First-principles data

Zr5Si1.5Ga1.5 [No. 193], random mixed crystal
functional: DFT-r2SCAN
mixing energy: -10.4 meV/atom
interaction parameter: -0.111 eV per shared site
net spin moment: 0.00 μB/atom
density: 6.31 g/cm³
volume above Vegard's law: -0.2 %

CdAl4Sb4S [R3m], Fe on Al's site, site 3a at 0 0 0.39
functional: DFT-HSE06
transition level above valence band (0/-1): 0.29 eV
transition level below conduction band (0/-1): 1.05 eV